Calculated properties

At the HSE06 level, F on O's site in amorphous Ga-Zn oxide (Ga:Zn = 1:2) (at an O site originally bonded to Ga at 1.87 Å, Zn at 1.99 Å, Zn at 2.20 Å, Zn at 2.21 Å, Fermi level at the conduction band minimum, against ½F2 and ½O2) (remark: a learned potential made the glass; not checked against measurements; one site in one model) shows a formation energy (charge +1) of -0.38 eV and a formation energy (charge -1) of -0.36 eV.

According to r2SCAN+rVV10//rev-vdW-DF2, CHC adsorbed on Ru(0001) precovered with 7.9 CO per nm² (1.02 nm² cell) (remark: the same calculation in rev-vdW-DF2 missed its lab check on clean surfaces) has a formation energy (against CH4(g) and H2(g)) of 2.47 eV and a change in adsorption energy from the clean surface (positive if weaker) of 0.48 eV.

According to RPBE//rev-vdW-DF2, Ta(N(CH3)2)3N adsorbed on N-terminated ε-TaN(10-11) (remark: the same calculation in rev-vdW-DF2 missed its lab check) has a formation energy (against Ta(s), CH4(g), NH3(g) and H2(g)) of 3.93 eV.

At the optB88-vdW//rev-vdW-DF2 level, SiCl2OH adsorbed on Si-terminated tetragonal MoSi2(112) (remark: the same calculation in rev-vdW-DF2 missed its lab check) shows a formation energy (against H2O(g), SiH4(g), HCl(g) and H2(g)) of -3.60 eV.